Relaxed structures from a DFT study of Al on Si's site next to F on O's site in HfSiO4 (I41/amd)

They can include metastable forms and reference structures, such as a clean host or a free molecule. Learned potentials proposed many of the starting structures, and made any amorphous part.

A periodic cell (AlFHf30O119Si29, charge +1, net moment 1 μB), relaxed in HSE06:
180
Lattice="9.8859 3.2953 8.9375 3.2953 -9.8859 -8.9375 -3.2953 9.8859 -8.9375" pbc="T T T"
O -0.001 1.21 -15.977
Si 0.002 0.003 -14.893
O 1.221 -3.289 -14.476
O 1.214 0.01 -13.816
Hf 3.297 0.004 -13.406
Si -0.014 3.301 -13.41
O 3.297 -2.078 -12.994
O 3.323 2.085 -12.992
O -0.007 2.092 -12.33
O -0.007 4.512 -12.332
Si 3.294 -3.288 -11.916
Hf 0.003 0.019 -11.916
Si 3.305 3.298 -11.916
O 2.086 0.012 -11.5
O 4.514 -0.015 -11.495
O -2.083 6.601 -11.502
O 4.536 3.33 -10.85
O 2.08 -3.288 -10.839
O 4.506 -3.294 -10.841
O 2.095 3.29 -10.839
Si 3.283 -6.593 -10.43
Si 3.299 0 -10.426
Hf -0.001 3.301 -10.433
Hf 6.591 3.206 -10.319
O 6.604 -1.243 -10.001
O 0.001 1.224 -10.014
O 0.002 5.378 -10.014
O 6.603 1.173 -9.925
O 3.286 -7.807 -9.357
O 3.284 -5.379 -9.357
O 3.323 1.216 -9.352
O 3.294 5.377 -9.351
O 3.297 -1.21 -9.347
Hf 3.299 -3.297 -8.937
Si 6.609 -0.063 -8.895
Hf 3.285 3.299 -8.934
Si 0.003 6.59 -8.937
O 1.21 -3.286 -8.521
O 5.382 -3.297 -8.526
O 1.212 3.296 -8.523
O 5.379 3.273 -8.497
O 7.803 3.275 -8.496
O 5.348 -6.595 -7.879
O 1.226 0.011 -7.871
O -1.208 6.589 -7.859
O 1.216 6.589 -7.863
O 7.821 -0.05 -7.828
O 5.392 -0.049 -7.834
Hf 3.275 -6.591 -7.45
Hf 3.328 -0.005 -7.458
Si -0.004 3.299 -7.451
Si 6.593 -3.305 -7.449
Si 6.591 3.279 -7.415
Hf 3.294 6.591 -7.448
O 3.286 -4.508 -7.037
O 3.295 -2.082 -7.033
O 3.294 2.076 -7.037
O 9.895 2.081 -7.028
O 3.293 4.504 -7.038
O 6.576 -4.516 -6.377
O 6.603 -2.099 -6.362
O -0.009 2.08 -6.377
O 6.595 2.064 -6.354
O -0.006 4.505 -6.369
O 6.586 4.5 -6.36
O 0.008 8.674 -6.374
Hf 6.562 -6.595 -5.998
Si 3.291 -3.297 -5.959
Hf 0.112 0.004 -5.991
Si 3.295 3.29 -5.964
Hf 0.007 6.596 -5.959
Hf 6.583 6.588 -5.964
Hf 6.607 -0.018 -5.935
O 4.505 6.597 -5.555
O 4.49 -6.589 -5.547
O 2.117 -0.006 -5.548
O 4.53 -0.008 -5.539
O 8.686 0.008 -5.53
O 2.083 6.592 -5.55
O 8.658 6.594 -5.548
O 2.077 -3.289 -4.884
O 4.503 -3.299 -4.882
O 8.681 -3.305 -4.865
O 2.078 3.285 -4.891
O 4.506 3.288 -4.888
O 8.674 3.3 -4.881
O 2.087 9.919 -4.877
Hf 6.582 -3.305 -4.472
Si 3.326 -0.007 -4.463
Si 9.898 0.038 -4.465
Hf 0.001 3.308 -4.469
Hf 6.59 3.292 -4.462
Si 3.296 6.59 -4.474
O 6.61 -5.379 -4.057
O -0.031 1.207 -4.077
O -0.005 5.382 -4.053
O 6.583 5.378 -4.056
O 6.585 7.803 -4.056
O 6.604 -1.22 -4.046
O 6.597 1.208 -4.041
F 9.87 -5.317 -3.449
O 3.301 -1.218 -3.391
O 9.892 -1.174 -3.38
O 3.299 1.207 -3.399
O 9.895 1.236 -3.382
O 3.296 5.372 -3.408
O 3.294 7.798 -3.396
Hf 3.296 -3.298 -2.977
Hf 9.88 -3.172 -2.961
Si 6.595 -0.006 -2.971
Hf 3.283 3.291 -2.997
Si 6.587 6.59 -2.981
Hf 3.298 9.872 -2.941
O 5.382 -3.3 -2.568
O 7.81 -3.291 -2.56
O 11.951 -3.293 -2.564
O 1.191 3.287 -2.582
O 5.366 3.292 -2.572
O 7.8 3.3 -2.567
O 5.381 9.881 -2.553
O 1.191 -0.008 -1.916
O 5.379 -0.01 -1.899
O 7.808 -0.004 -1.894
O 5.378 6.591 -1.901
O 7.8 6.594 -1.904
Si 6.591 -3.297 -1.489
Hf 3.29 -0.005 -1.497
Hf 9.89 0.035 -1.468
Si 6.581 3.296 -1.505
Hf 3.293 6.573 -1.499
Si 6.595 9.889 -1.482
O 9.882 -4.522 -1.119
O 3.297 -2.083 -1.075
O 9.881 -2.079 -1.071
O 3.248 2.072 -1.106
O 9.885 2.098 -1.07
O 3.25 4.501 -1.108
O 6.591 -2.083 -0.412
O 6.579 2.08 -0.428
O 6.576 4.51 -0.426
O 6.602 8.675 -0.407
O 6.581 11.102 -0.407
Si 9.878 -3.324 -0.018
Hf 0.01 0.003 0.005
Hf 6.593 -0.008 -0.004
Si 3.243 3.287 -0.039
Si 9.878 3.311 0.003
Hf 6.595 6.6 -0.009
O 2.085 -0.01 0.403
O 4.514 0.018 0.416
O 8.673 0.01 0.417
O 4.518 6.562 0.421
O 8.672 6.593 0.409
O 4.475 3.29 0.995
O 8.668 -3.315 1.062
O 11.087 -3.316 1.064
O 8.674 3.305 1.082
Hf 6.522 3.296 1.416
Si 3.295 -0.002 1.485
Si 9.884 0.003 1.493
Hf 6.603 9.885 1.5
O 6.589 -1.195 1.904
O 6.635 1.246 1.935
O 6.639 5.344 1.939
O 6.591 7.786 1.907
O 9.878 -1.209 2.566
O 3.275 1.211 2.557
O 9.884 1.223 2.564
Si 6.597 0.007 2.99
Si 6.594 6.582 2.988
O 5.309 3.299 3.242
O 7.839 3.28 3.379
O 7.804 0.022 4.072
O 7.795 6.587 4.08
Hf 9.886 -0.008 4.478
Al 6.43 3.174 4.478
O 9.856 2.093 4.866
O 6.576 2.053 5.715
Si 9.858 3.299 5.954
O 8.64 3.326 7.028

A periodic cell (AlFHf30O119Si29), relaxed in HSE06:
180
Lattice="9.8859 3.2953 8.9375 3.2953 -9.8859 -8.9375 -3.2953 9.8859 -8.9375" pbc="T T T"
O -0.001 1.211 -15.976
Si 0.001 0.003 -14.896
O 1.217 -3.285 -14.477
O 1.214 0.005 -13.82
Hf 3.3 0.006 -13.405
Si 0 3.303 -13.415
O 3.299 -2.081 -12.992
O 3.313 2.081 -12.987
O -0.001 2.092 -12.338
O 0.002 4.512 -12.333
Si 3.294 -3.294 -11.917
Hf 0.005 0.017 -11.923
Si 3.31 3.297 -11.918
O 2.089 0.006 -11.505
O 4.512 -0.011 -11.491
O -2.084 6.593 -11.498
O 2.08 -3.294 -10.842
O 4.506 -3.297 -10.841
O 2.096 3.293 -10.842
O 4.529 3.327 -10.841
Si 3.289 -6.59 -10.429
Si 3.296 0 -10.423
Hf 0.002 3.302 -10.436
Hf 6.589 3.208 -10.343
O 6.59 -1.236 -10.001
O 0.021 1.224 -10.032
O 0.003 5.38 -10.014
O 6.591 1.178 -9.925
O 3.292 -7.804 -9.356
O 3.289 -5.377 -9.355
O 3.311 1.216 -9.35
O 3.293 5.377 -9.351
O 3.289 -1.213 -9.347
Si 0.014 0.014 -8.955
Hf 3.298 -3.295 -8.937
Si 6.59 -0.057 -8.893
Hf 3.287 3.297 -8.936
Si 0.001 6.591 -8.936
O 1.211 -3.296 -8.527
O 5.376 -3.298 -8.523
O 1.214 3.302 -8.527
O 5.378 3.276 -8.5
O 7.802 3.275 -8.499
O 5.365 -6.593 -7.879
O 1.22 0.009 -7.875
O -1.211 6.592 -7.861
O 1.215 6.589 -7.862
O 5.374 -0.045 -7.829
O 7.806 -0.044 -7.829
Si -0.001 3.301 -7.452
Hf 3.295 -6.59 -7.449
Si 6.59 -3.3 -7.449
Hf 3.289 -0.005 -7.437
Si 6.59 3.28 -7.42
Hf 3.297 6.589 -7.449
O 3.288 -4.508 -7.036
O 3.29 -2.087 -7.032
O 3.294 2.08 -7.033
O 9.889 2.082 -7.03
O 3.296 4.504 -7.036
O 6.584 -4.51 -6.374
O 6.596 -2.095 -6.361
O 0.004 2.092 -6.376
O 6.59 2.067 -6.354
O -0.005 4.512 -6.373
O 6.589 4.5 -6.36
O 0.006 8.67 -6.372
Hf 6.609 -6.596 -5.99
Si 3.29 -3.298 -5.957
Si 3.296 3.292 -5.959
Hf 0.006 6.593 -5.957
Hf 6.59 6.588 -5.962
Hf 6.587 -0.015 -5.935
O 4.504 -6.587 -5.551
O 4.509 6.589 -5.551
O 2.08 -0.005 -5.546
O 4.507 -0.005 -5.531
O 8.675 0.009 -5.531
O 2.084 6.587 -5.546
O 8.668 6.596 -5.549
O 2.079 -3.299 -4.879
O 4.504 -3.296 -4.882
O 8.682 -3.299 -4.862
O 2.082 3.296 -4.885
O 4.508 3.29 -4.883
O 8.673 3.3 -4.884
O 2.086 9.907 -4.874
Hf 6.584 -3.306 -4.471
Si 3.286 -0.005 -4.468
Si 9.891 0.032 -4.47
Hf 0.002 3.292 -4.474
Hf 6.591 3.293 -4.455
Si 3.298 6.591 -4.472
O 6.607 -5.375 -4.053
O -0.02 1.217 -4.055
O -0.006 5.378 -4.055
O 6.59 5.38 -4.054
O 6.587 7.805 -4.058
O 6.596 -1.219 -4.046
O 6.591 1.209 -4.042
F 9.884 -5.328 -3.432
O 3.287 -1.215 -3.389
O 9.89 -1.18 -3.384
O 3.286 1.208 -3.394
O 9.89 1.232 -3.389
O 3.298 5.374 -3.402
O 3.297 7.8 -3.395
Hf 3.293 -3.295 -2.977
Hf 9.884 -3.187 -2.966
Si 6.591 -0.005 -2.97
Hf 3.29 3.291 -2.986
Si 6.591 6.594 -2.981
Hf 3.296 9.891 -2.947
O 5.381 -3.296 -2.566
O 7.81 -3.291 -2.559
O 11.955 -3.29 -2.563
O 1.2 3.294 -2.575
O 5.376 3.294 -2.565
O 7.805 3.299 -2.565
O 5.377 9.875 -2.552
O 1.195 -0.006 -1.903
O 5.375 -0.007 -1.9
O 7.808 -0.004 -1.899
O 5.379 6.592 -1.904
O 7.806 6.597 -1.907
Si 6.591 -3.294 -1.487
Hf 3.289 -0.003 -1.495
Hf 9.887 0.029 -1.473
Si 6.59 3.296 -1.488
Hf 3.296 6.58 -1.498
Si 6.591 9.884 -1.482
O 9.885 -4.522 -1.118
O 3.294 -2.084 -1.075
O 9.885 -2.083 -1.074
O 3.271 2.077 -1.095
O 9.905 2.094 -1.088
O 3.272 4.503 -1.098
O 6.592 -2.083 -0.411
O 6.591 2.077 -0.424
O 6.59 4.515 -0.423
O 6.597 8.675 -0.404
O 6.577 11.101 -0.41
Si 9.885 -3.325 -0.016
Hf 0.005 0.004 0.002
Hf 6.587 0.004 0.005
Si 3.277 3.291 -0.023
Hf 6.591 6.588 0.001
O 2.079 -0.008 0.41
O 4.502 -0.002 0.41
O 8.677 0.006 0.412
O 4.506 6.586 0.412
O 8.676 6.595 0.407
O 4.499 3.294 1.023
O 8.678 3.304 1.026
O 8.674 -3.318 1.062
O 11.096 -3.317 1.063
Si 3.292 -0.005 1.487
Si 9.887 -0.003 1.491
Hf 6.588 3.298 1.491
Hf 6.594 9.885 1.496
O 6.593 -1.22 1.913
O 6.589 1.199 1.893
O 6.59 5.392 1.896
O 6.594 7.81 1.918
O 9.879 -1.22 2.56
O 3.281 1.205 2.56
O 9.899 1.206 2.564
Hf 9.862 3.295 2.95
Si 6.591 -0.001 2.983
Si 6.59 6.59 2.983
O 5.325 3.286 3.29
O 7.851 3.286 3.292
O 7.8 0.022 4.064
O 7.793 6.588 4.074
Al 6.588 3.171 4.421
Hf 9.882 0.005 4.472
O 9.865 2.08 4.89
O 6.589 2.065 5.71
Si 9.867 3.298 5.956
O 8.648 3.328 7.034

A periodic cell (AlFHf30O119Si29, charge +1, net moment 1 μB), relaxed in DD-r2SCAN (26.9% exact exchange):
180
Lattice="9.8282 3.2761 8.9057 3.2761 -9.8282 -8.9057 -3.2761 9.8282 -8.9057" pbc="T T T"
O -0.002 1.205 -15.916
Si 0.001 0.003 -14.84
O 1.216 -3.269 -14.42
O 1.208 0.01 -13.77
Hf 3.277 0.004 -13.358
Si -0.016 3.281 -13.361
O 3.277 -2.064 -12.943
O 3.303 2.072 -12.942
O -0.009 2.078 -12.289
O -0.008 4.487 -12.291
Si 3.273 -3.269 -11.873
Hf 0.002 0.019 -11.872
Si 3.283 3.279 -11.874
O 2.07 0.012 -11.454
O 4.488 -0.015 -11.45
O -2.069 6.562 -11.456
O 2.065 -3.268 -10.803
O 4.48 -3.275 -10.806
O 2.079 3.27 -10.803
O 4.51 3.314 -10.818
Si 3.263 -6.554 -10.393
Si 3.279 0.001 -10.389
Hf -0.002 3.282 -10.394
Hf 6.553 3.19 -10.284
O 6.565 -1.237 -9.962
O -0.004 1.218 -9.971
O 0.002 5.345 -9.974
O 6.564 1.169 -9.887
O 3.266 -7.762 -9.327
O 3.262 -5.345 -9.328
O 3.276 -1.204 -9.317
O 3.304 1.211 -9.323
O 3.273 5.344 -9.321
Hf 3.279 -3.277 -8.905
Si 6.571 -0.061 -8.864
Hf 3.265 3.281 -8.902
Si 0.002 6.551 -8.905
O 1.204 -3.266 -8.486
O 5.347 -3.276 -8.492
O 1.205 3.276 -8.487
O 5.345 3.256 -8.464
O 7.759 3.258 -8.463
O 5.312 -6.556 -7.855
O 1.22 0.012 -7.846
O 5.359 -0.048 -7.811
O 7.777 -0.049 -7.805
O -1.204 6.55 -7.835
O 1.209 6.551 -7.838
Hf 3.254 -6.552 -7.423
Si 6.553 -3.285 -7.423
Hf 3.31 -0.005 -7.432
Si -0.006 3.279 -7.424
Si 6.552 3.261 -7.39
Hf 3.274 6.554 -7.422
O 3.266 -4.483 -7.008
O 3.275 -2.068 -7.004
O 3.274 2.062 -7.008
O 9.836 2.068 -6.999
O 3.273 4.48 -7.009
O 6.535 -4.491 -6.358
O -0.012 2.065 -6.358
O 0.008 8.622 -6.355
O 6.564 -2.085 -6.343
O 6.556 2.051 -6.337
O -0.009 4.48 -6.349
O 6.547 4.476 -6.342
Hf 6.519 -6.556 -5.977
Hf 0.12 0.004 -5.966
Si 3.271 -3.277 -5.938
Hf 6.57 -0.017 -5.915
Si 3.276 3.271 -5.942
Hf 0.006 6.557 -5.938
Hf 6.543 6.55 -5.942
O 4.463 -6.551 -5.522
O 2.108 -0.006 -5.525
O 4.507 -0.008 -5.515
O 8.633 0.009 -5.506
O 2.068 6.553 -5.526
O 4.479 6.559 -5.531
O 8.605 6.555 -5.523
O 2.063 -3.269 -4.87
O 4.478 -3.28 -4.869
O 8.628 -3.291 -4.852
O 2.063 3.266 -4.878
O 4.481 3.269 -4.875
O 8.621 3.281 -4.868
O 2.073 9.863 -4.864
Hf 6.542 -3.285 -4.457
Hf 0 3.287 -4.452
Si 3.276 6.552 -4.458
Si 3.311 -0.007 -4.447
Si 9.84 0.038 -4.448
Hf 6.551 3.273 -4.447
O -0.022 1.203 -4.058
O 6.568 -5.346 -4.04
O 6.566 -1.215 -4.028
O 6.558 1.203 -4.023
O -0.008 5.349 -4.034
O 6.544 5.345 -4.037
O 6.546 7.76 -4.037
F 9.809 -5.283 -3.433
O 3.283 -1.212 -3.383
O 9.835 -1.17 -3.373
O 3.281 1.202 -3.391
O 9.836 1.23 -3.373
O 3.276 5.34 -3.399
O 3.275 7.755 -3.389
Hf 3.276 -3.279 -2.966
Hf 9.821 -3.156 -2.95
Si 6.556 -0.005 -2.96
Hf 3.263 3.272 -2.986
Si 6.547 6.552 -2.97
Hf 3.278 9.814 -2.931
O 5.348 -3.281 -2.555
O 11.879 -3.277 -2.552
O 1.185 3.27 -2.568
O 5.331 3.273 -2.559
O 7.755 3.281 -2.555
O 7.765 -3.274 -2.547
O 5.348 9.824 -2.54
O 1.187 -0.008 -1.91
O 5.345 -0.009 -1.897
O 7.764 -0.004 -1.891
O 5.343 6.553 -1.898
O 7.755 6.555 -1.901
Si 6.551 -3.278 -1.483
Hf 3.27 -0.006 -1.491
Hf 9.831 0.034 -1.462
Si 6.541 3.277 -1.501
Hf 3.273 6.535 -1.494
Si 6.556 9.831 -1.476
O 9.824 -4.497 -1.111
O 3.278 -2.07 -1.066
O 9.823 -2.066 -1.064
O 3.226 2.059 -1.098
O 9.824 2.084 -1.06
O 3.229 4.476 -1.1
O 6.551 -2.069 -0.415
O 6.539 2.067 -0.432
O 6.536 4.485 -0.43
O 6.562 8.622 -0.409
O 6.541 11.039 -0.409
Si 9.819 -3.304 -0.017
Hf 0.009 0.003 0.005
Hf 6.553 -0.007 -0.003
Si 3.221 3.268 -0.04
Si 9.816 3.292 0.006
Hf 6.555 6.561 -0.008
O 2.071 -0.011 0.407
O 4.488 0.018 0.418
O 8.619 0.009 0.419
O 4.492 6.524 0.423
O 8.619 6.556 0.412
O 4.447 3.271 0.986
O 8.615 -3.295 1.054
O 11.022 -3.296 1.056
O 8.618 3.285 1.081
Hf 6.48 3.278 1.407
Si 3.275 -0.002 1.48
Si 9.825 0.004 1.489
Hf 6.564 9.827 1.495
O 6.55 -1.189 1.902
O 6.597 1.242 1.931
O 6.601 5.311 1.933
O 6.552 7.742 1.907
O 3.255 1.205 2.544
O 9.819 -1.203 2.554
O 9.824 1.219 2.552
Si 6.557 0.01 2.978
Si 6.554 6.541 2.976
O 5.274 3.285 3.23
O 7.794 3.266 3.387
O 7.759 0.027 4.053
O 7.749 6.54 4.062
Hf 9.828 -0.006 4.463
Al 6.374 3.161 4.47
O 9.804 2.079 4.852
O 6.537 2.042 5.691
Si 9.803 3.28 5.932
O 8.588 3.31 6.996

A periodic cell (AlFHf30O119Si29), relaxed in DD-r2SCAN (26.9% exact exchange):
180
Lattice="9.8282 3.2761 8.9057 3.2761 -9.8282 -8.9057 -3.2761 9.8282 -8.9057" pbc="T T T"
O -0.001 1.206 -15.915
Si 0.001 0.003 -14.843
O 1.211 -3.265 -14.422
O 1.208 0.005 -13.775
Hf 3.281 0.006 -13.357
Si 0 3.284 -13.367
O 3.279 -2.067 -12.942
O 3.293 2.068 -12.937
O -0.002 2.079 -12.298
O 0.003 4.488 -12.293
Si 3.275 -3.274 -11.875
Hf 0.005 0.017 -11.88
Si 3.29 3.279 -11.876
O 2.074 0.007 -11.46
O -2.07 6.555 -11.452
O 4.487 -0.01 -11.447
O 2.066 -3.274 -10.808
O 4.481 -3.277 -10.807
O 2.082 3.274 -10.807
O 4.504 3.311 -10.808
Si 3.271 -6.551 -10.392
Si 3.277 0 -10.386
Hf 0.002 3.283 -10.399
Hf 6.551 3.193 -10.309
O 6.551 -1.23 -9.962
O 0.02 1.219 -9.992
O 0.003 5.348 -9.975
O 6.552 1.174 -9.887
O 3.274 -7.759 -9.326
O 3.269 -5.344 -9.326
O 3.27 -1.207 -9.318
O 3.292 1.211 -9.322
O 3.273 5.345 -9.322
Hf 3.278 -3.275 -8.906
Si 6.552 -0.056 -8.863
Si 0.013 0.014 -8.923
Hf 3.269 3.278 -8.904
Si 0.001 6.553 -8.905
O 1.206 -3.277 -8.493
O 5.343 -3.278 -8.488
O 1.209 3.284 -8.492
O 5.345 3.259 -8.466
O 7.758 3.259 -8.466
O 5.333 -6.554 -7.855
O 1.215 0.01 -7.851
O 5.342 -0.045 -7.806
O 7.762 -0.043 -7.806
O -1.206 6.555 -7.837
O 1.209 6.551 -7.838
Hf 3.276 -6.551 -7.423
Si 6.551 -3.28 -7.422
Hf 3.271 -0.004 -7.411
Si -0.001 3.283 -7.426
Si 6.551 3.262 -7.395
Hf 3.278 6.551 -7.423
O 3.269 -4.483 -7.007
O 3.271 -2.072 -7.003
O 3.275 2.067 -7.004
O 9.831 2.069 -7.001
O 3.277 4.481 -7.007
O 6.544 -4.484 -6.356
O 0.005 2.079 -6.358
O -0.007 4.488 -6.354
O 0.006 8.619 -6.354
O 6.558 -2.081 -6.343
O 6.552 2.054 -6.337
O 6.551 4.476 -6.342
Hf 6.568 -6.556 -5.968
Si 3.27 -3.278 -5.936
Hf 6.549 -0.014 -5.915
Si 3.277 3.274 -5.938
Hf 6.551 6.55 -5.941
Hf 0.005 6.555 -5.936
O 4.479 -6.548 -5.528
O 2.067 -0.004 -5.522
O 4.483 -0.005 -5.507
O 8.623 0.01 -5.508
O 2.07 6.549 -5.522
O 4.485 6.551 -5.527
O 8.616 6.558 -5.525
O 2.065 -3.28 -4.866
O 4.479 -3.275 -4.868
O 2.069 3.278 -4.872
O 4.484 3.271 -4.87
O 8.621 3.281 -4.87
O 2.072 9.85 -4.861
O 8.629 -3.284 -4.848
Hf 6.545 -3.286 -4.456
Si 3.267 -0.004 -4.452
Si 9.833 0.032 -4.453
Hf 0.003 3.273 -4.458
Si 3.279 6.553 -4.456
Hf 6.552 3.274 -4.44
O 6.565 -5.342 -4.035
O 6.559 -1.213 -4.028
O -0.017 1.212 -4.037
O 6.553 1.204 -4.024
O -0.007 5.345 -4.036
O 6.551 5.347 -4.036
O 6.549 7.762 -4.04
F 9.827 -5.295 -3.415
O 3.268 -1.209 -3.381
O 9.832 -1.176 -3.377
O 3.267 1.204 -3.386
O 9.832 1.226 -3.381
O 3.279 5.342 -3.394
O 3.278 7.757 -3.388
Hf 3.274 -3.275 -2.967
Hf 9.826 -3.172 -2.955
Si 6.553 -0.004 -2.96
Hf 3.271 3.273 -2.975
Si 6.552 6.556 -2.97
Hf 3.277 9.833 -2.937
O 5.348 -3.276 -2.553
O 1.195 3.276 -2.562
O 5.343 3.275 -2.552
O 7.761 3.28 -2.552
O 7.766 -3.274 -2.546
O 11.884 -3.273 -2.55
O 5.344 9.817 -2.54
O 1.19 -0.005 -1.9
O 5.342 -0.007 -1.898
O 7.764 -0.004 -1.897
O 5.346 6.555 -1.901
O 7.762 6.56 -1.904
Si 6.552 -3.275 -1.482
Hf 3.269 -0.002 -1.489
Hf 9.829 0.028 -1.468
Si 6.552 3.277 -1.483
Hf 3.277 6.542 -1.493
Si 6.553 9.827 -1.477
O 9.827 -4.497 -1.11
O 3.275 -2.069 -1.067
O 9.827 -2.07 -1.067
O 3.252 2.063 -1.087
O 9.847 2.08 -1.08
O 3.253 4.479 -1.089
O 6.554 -2.068 -0.414
O 6.553 2.063 -0.426
O 6.551 4.491 -0.426
O 6.558 8.623 -0.406
O 6.537 11.039 -0.413
Si 9.828 -3.304 -0.016
Hf 0.005 0.005 0.002
Hf 6.548 0.005 0.005
Si 3.259 3.272 -0.022
Hf 6.553 6.55 0.001
O 2.065 -0.008 0.413
O 4.478 -0.002 0.412
O 8.624 0.005 0.414
O 4.482 6.548 0.415
O 8.624 6.557 0.409
O 4.475 3.274 1.016
O 8.625 3.285 1.02
O 8.622 -3.299 1.054
O 11.033 -3.297 1.055
Si 3.273 -0.005 1.482
Si 9.829 -0.003 1.485
Hf 6.549 3.28 1.487
Hf 6.555 9.828 1.49
O 6.554 -1.214 1.91
O 6.551 1.195 1.89
O 6.552 5.359 1.891
O 6.555 7.766 1.917
O 9.821 -1.214 2.547
O 3.261 1.2 2.547
O 9.841 1.201 2.551
Hf 9.807 3.277 2.94
Si 6.553 0 2.972
Si 6.551 6.55 2.972
O 5.293 3.273 3.285
O 7.807 3.272 3.286
O 7.756 0.022 4.045
O 7.749 6.546 4.056
Al 6.549 3.159 4.407
Hf 9.824 0.005 4.456
O 9.809 2.067 4.876
O 6.551 2.054 5.686
Si 9.811 3.28 5.935
O 8.597 3.312 7.004

A periodic cell (AlFHf30O119Si29), relaxed in r2SCAN:
180
Lattice="9.8719 3.2906 8.956 3.2906 -9.8719 -8.956 -3.2906 9.8719 -8.956" pbc="T T T"
O -0.001 1.214 -16.007
Si 0.001 0.003 -14.927
O 1.219 -3.28 -14.505
O 1.216 0.006 -13.851
Hf 3.295 0.006 -13.432
Si 0 3.299 -13.443
O 3.294 -2.074 -13.017
O 3.307 2.075 -13.012
O -0.002 2.086 -12.366
O 0.002 4.51 -12.36
Si 3.29 -3.289 -11.942
Hf 0.005 0.017 -11.947
Si 3.305 3.293 -11.944
O 2.081 0.007 -11.526
O 4.509 -0.011 -11.513
O -2.077 6.583 -11.519
O 2.073 -3.289 -10.867
O 4.503 -3.292 -10.866
O 2.089 3.289 -10.866
O 4.526 3.325 -10.867
Si 3.285 -6.581 -10.451
Hf 0.002 3.298 -10.458
Si 3.291 0 -10.444
Hf 6.58 3.207 -10.367
O 6.58 -1.237 -10.02
O 0.02 1.227 -10.05
O 0.003 5.369 -10.033
O 6.581 1.182 -9.944
O 3.289 -7.796 -9.377
O 3.284 -5.365 -9.377
O 3.284 -1.214 -9.369
O 3.306 1.219 -9.372
O 3.288 5.367 -9.373
Hf 3.293 -3.29 -8.956
Si 0.013 0.014 -8.973
Hf 3.283 3.293 -8.954
Si 0.001 6.582 -8.955
Si 6.581 -0.056 -8.912
O 1.213 -3.291 -8.543
O 5.365 -3.292 -8.538
O 1.216 3.298 -8.543
O 5.366 3.274 -8.516
O 7.795 3.273 -8.516
O 5.355 -6.583 -7.897
O 1.222 0.01 -7.893
O -1.213 6.584 -7.879
O 1.217 6.58 -7.88
O 5.363 -0.045 -7.848
O 7.799 -0.044 -7.848
Hf 3.291 -6.58 -7.464
Si 6.58 -3.295 -7.464
Hf 3.285 -0.004 -7.452
Si -0.001 3.297 -7.468
Hf 3.292 6.58 -7.465
Si 6.58 3.277 -7.437
O 3.283 -4.505 -7.048
O 3.285 -2.079 -7.045
O 3.29 2.074 -7.046
O 9.875 2.076 -7.042
O 3.291 4.503 -7.048
O 6.573 -4.506 -6.39
O 6.587 -2.088 -6.376
O 0.005 2.086 -6.392
O 6.581 2.061 -6.371
O -0.006 4.51 -6.389
O 6.58 4.498 -6.376
O 0.006 8.655 -6.388
Hf 6.598 -6.585 -6.002
Si 3.285 -3.293 -5.969
Si 3.292 3.288 -5.971
Hf 0.005 6.584 -5.969
Hf 6.581 6.579 -5.975
Hf 6.578 -0.014 -5.948
O 4.501 -6.577 -5.56
O 2.074 -0.005 -5.555
O 2.077 6.578 -5.556
O 4.507 6.579 -5.561
O 8.652 6.587 -5.558
O 4.505 -0.005 -5.54
O 8.659 0.009 -5.541
O 2.072 -3.294 -4.891
O 4.501 -3.29 -4.894
O 8.666 -3.297 -4.874
O 2.076 3.292 -4.897
O 4.506 3.286 -4.895
O 8.657 3.295 -4.896
O 2.079 9.894 -4.886
Hf 6.574 -3.301 -4.481
Si 3.281 -0.004 -4.477
Si 9.877 0.033 -4.479
Hf 0.003 3.288 -4.483
Hf 6.581 3.289 -4.465
Si 3.294 6.582 -4.481
O 6.595 -5.363 -4.06
O 6.588 -1.22 -4.053
O -0.017 1.219 -4.062
O -0.006 5.367 -4.061
O 6.58 5.368 -4.061
O 6.578 7.798 -4.065
O 6.582 1.211 -4.049
F 9.868 -5.317 -3.434
O 3.283 -1.216 -3.398
O 9.876 -1.182 -3.394
O 3.281 1.211 -3.403
O 9.875 1.234 -3.398
O 3.294 5.363 -3.411
O 3.292 7.793 -3.405
Hf 3.288 -3.289 -2.983
Hf 9.87 -3.184 -2.972
Si 6.582 -0.004 -2.976
Hf 3.286 3.287 -2.992
Si 6.581 6.585 -2.987
Hf 3.291 9.877 -2.953
O 5.37 -3.291 -2.57
O 7.803 -3.288 -2.563
O 11.935 -3.287 -2.566
O 1.203 3.29 -2.578
O 5.364 3.29 -2.568
O 7.797 3.295 -2.568
O 5.366 9.861 -2.555
O 1.197 -0.006 -1.909
O 5.364 -0.006 -1.907
O 7.801 -0.004 -1.906
O 5.368 6.583 -1.91
O 7.798 6.589 -1.913
Si 6.582 -3.289 -1.491
Hf 3.284 -0.002 -1.498
Hf 9.873 0.028 -1.476
Si 6.581 3.292 -1.491
Hf 3.291 6.571 -1.501
Si 6.582 9.871 -1.486
O 9.871 -4.519 -1.117
O 3.29 -2.076 -1.075
O 9.871 -2.077 -1.075
O 3.266 2.07 -1.094
O 9.89 2.087 -1.088
O 3.268 4.501 -1.097
O 6.583 -2.075 -0.414
O 6.582 2.071 -0.426
O 6.58 4.513 -0.426
O 6.587 8.659 -0.407
O 6.567 11.089 -0.413
Si 9.872 -3.319 -0.016
Hf 0.005 0.004 0.002
Hf 6.577 0.005 0.005
Si 3.273 3.287 -0.022
Hf 6.582 6.579 0.001
O 2.072 -0.008 0.413
O 4.5 -0.002 0.413
O 8.66 0.005 0.415
O 4.504 6.577 0.415
O 8.66 6.586 0.41
O 4.497 3.289 1.024
O 8.661 3.299 1.028
O 8.658 -3.313 1.062
O 11.084 -3.311 1.063
Si 3.288 -0.005 1.49
Si 9.873 -0.003 1.494
Hf 6.578 3.295 1.495
Hf 6.584 9.871 1.499
O 6.583 -1.221 1.919
O 6.58 1.202 1.899
O 6.581 5.38 1.901
O 6.585 7.803 1.925
O 9.865 -1.221 2.563
O 3.276 1.208 2.563
O 9.885 1.209 2.567
Si 6.582 0 2.989
Hf 9.85 3.291 2.956
Si 6.58 6.579 2.989
O 5.314 3.287 3.302
O 7.843 3.286 3.304
O 7.793 0.022 4.07
O 7.786 6.575 4.081
Al 6.578 3.172 4.432
Hf 9.868 0.005 4.481
O 9.852 2.074 4.902
O 6.58 2.06 5.719
Si 9.854 3.294 5.968
O 8.633 3.326 7.045
